DFT results

According to PBE0-D3(BJ), the gas-phase reaction ZrH(OMe)3 → Zr(OMe)3 + H has a Zr-L bond length in the reactant (L = leaving ligand, bound through H) of 1.874 Å, a total Wiberg-Mayer bond order to the leaving ligand of 0.83, a relaxed force constant of the dissociating bond of 151 N/m, a Bader charge of the leaving ligand in the reactant of -0.58 e and an electronic bond dissociation energy without fragment relaxation of 323 kJ mol⁻¹.